- CaNb2O4 in Pbcm: HSE06 calculated band gap 2.09 eV
- Hf2Ti3N4 in P-3m1: r2SCAN magnetic moment 0.00 μB/atom
- CsAc3Sb2S2 in R-3m, (0001) surface: r2SCAN+rVV10 (remark: may be polar) surface energy γ 0.75 J/m²
- Bi2BeTaVO9 in Cm: HSE06 calculated band gap 2.44 eV
- YZn8Co15S32 in R-3m: HSE06 calculated band gap 1.61 eV
- Rh4ZnGa2Bi in I4/mmm: r2SCAN average volume per atom 16.7 A^3/atom
- CsY36N36 in P4/mmm: r2SCAN+rVV10 mass density 5.15 g/cm3, decomposition energy ΔE_d (compound minus competing phases) 96 meV atom⁻¹, cohesive energy 6.43 eV per atom, total DOS at the Fermi energy 0.08 per eV per atom
- SrNb3O6 in P-6: r2SCAN ΔE_f -2.79 eV per atom